Simulation summary

C₁₀H₁₂N₂O₄ (#2) by r²SCAN+D4 → calculated Eg^dir 4.510 eV